Calculated properties

| compound | symmetry | method | surface formation energy [J m⁻²] |
|---|---|---|---|
| PbAgTm (20-21) surface | P-62m, #189 | r²SCAN | 1.0 |
| TiNi3-type Pd3Th (10-11) surface | P63/mmc, #194 | r²SCAN | 1.5 |